At the LAK ΔSCF on r2SCAN geometries level, an O atom (neighbours In at 2.03 Å (which has 5 O), In at 2.06 Å (5 O), In at 2.12 Å (5 O)) in amorphous In-Zn oxide (In:Zn = 5:1) (defect-free, quenched sample 5) (remark: not checked against measurements; a learned potential made the glass) shows an O 1s core-level shift (CLS) from the mean O binding energy in the pristine film of -0.03 eV.
According to PBEsol ΔSCF on HSE06 geometries, an added O atom (bonded to 1 H at 0.96 Å and 1 Si at 1.64 Å with an angle of 118°; 0.3 Å into the amorphous SiO2 from the Si0.5Ge0.5/SiO2 interface at the channel's upper face) at a Si dangling bond (backed by one Ge, one O and one Si) with added OH (charge 0; 0.2 Å into the amorphous SiO2 from the Si0.5Ge0.5/SiO2 interface at the channel's upper face) in a stack of HfO2 with an interfacial layer of SiO2 on Si0.5Ge0.5(001) strained to match silicon (remark: atoms' shifts narrowly missed their lab check; one small model of the interface; the alloy is an ordered stand-in) has an O 1s XPS peak shift on the binding-energy scale, measured from the mean position inside the defect-free amorphous SiO2 covering the top of the channel of -0.56 eV, an initial-state term of the O 1s binding-energy shift relative to the average line in the amorphous SiO2 on the channel's top face without the defect of -0.14 eV and a final-state effect on the O 1s core-level shift relative to the mean O 1s line of pristine amorphous SiO2 on the channel's upper face of -0.42 eV.
At the r2SCAN ΔSCF level, an O atom (of a hydroxyl; neighbours Zn at 2.00 Å (which has 4 O), Zn at 2.00 Å (4 O), Zn at 2.20 Å (3 O); H at 0.994 Å; 0.99 Å from the defect) at interstitial H (charge -1; as a hydroxyl; nearest metals Zn at 2.3 Å, Zn at 2.3 Å, Zn at 2.4 Å, Zn at 2.6 Å and Zn at 2.9 Å) in amorphous gallium zinc oxide with an atomic Ga:Zn ratio of 1:5 (remark: a learned potential made the glass; it may ionize in a larger cell; metals trap two of the electrons, and in HSE06 such forms are almost never as stable as charge +1; includes a lasting rearrangement of the glass; without the cell's charged background, about 0.2 eV higher per unit of positive charge) shows an O 1s core-level shift (CLS) from the mean O binding energy in the pristine film of 1.05 eV.
At the r2SCAN ΔSCF level, the complex formed by hafnium-site lanthanum and hafnium-site silicon in m-HfO2 (charge -1, atom: O with 3 Hf at 2.02 to 2.14 Å, 3.2 Å from the defect) (remark: such values missed their lab check) shows an oxygen 1s core-electron binding energy minus its value at the same site in the defect-free lattice of -1.19 eV, a ΔE_B(O 1s) relative to the perfect-crystal O site average of -0.94 eV, an initial-state component of the oxygen 1s XPS chemical shift, referenced to the same crystallographic site in the defect-free host of -1.14 eV and a screening contribution to the O 1s binding-energy shift with respect to the corresponding site in the pristine crystal of -0.05 eV.
According to r2SCAN ΔSCF on HSE06 geometries, an O atom (bonded to 3 Hf at 2.10 to 2.12 Å; 1.7 Å into the amorphous HfO2 from the interface) in a stack of a-HfO2 on a-InGa3Zn2O8 (remark: atoms' shifts narrowly missed their lab check; one small model of the interface) has an O 1s BE shift (reference: mean peak position inside the amorphous HfO2 film) of 0.37 eV.
At the PBEsol ΔSCF on HSE06 geometries level, an O atom (bonded to 4 Hf at 2.17 to 2.22 Å; 3.2 Å from the defect's centre; 2.6 Å into the monoclinic HfO2 from the interface) at an O vacancy (charge +1; spin moment 1 μB; 0.8 Å into the monoclinic HfO2 from the interface) in a stack of (001)-oriented monoclinic HfO2 on amorphous SiO2 (remark: atoms' shifts narrowly missed their lab check; one small model of the interface; the mean of any spin-split line) shows a ΔBE of O 1s (reference: mean line inside monoclinic HfO2, defect absent) of 0.37 eV.
According to HSE06 ΔSCF on r2SCAN+rVV10 geometries, an O atom (bonded to C, and to Ga of the surface; accepting an H bond from O) of intact adsorbed HCOOH on hydroxylated β-Ga2O3(010) (5.8 terminal OH/nm², 5.8 bridging OH/nm²) (surface coverage 0.73 nm⁻²) (remark: not checked against measurements; partly dissociated, with a bond stretched by over 18%; at best metastable, as a reacted form is lower) has an O 1s binding energy minus that of O bonded to C in gaseous HCOOH of -1.08 eV.
At the r2SCAN ΔSCF on r2SCAN+rVV10 geometries level, a surface O atom (bonded to O and 5 La; 3.5 Å below the adsorbate-free surface's top heavy atom) beside reacted F2 (split into 2 × F (on La)) on hydroxylated hexagonal La2O3(0001), with 10.0 OH per nm² (coverage 0.83 per nm²) (remark: its lab check passed, but had no case like this; one of several forms of this termination; the surface is metastable, as it has a lower form; the substrate's O line converged slowly; other products may be lower; a little less sure, as it converged slowly) shows an O 1s core-level shift with respect to the substrate line of 3.08 eV and an O 1s XPS shift due to final-state effects, measured from the substrate's own peak of 0.43 eV.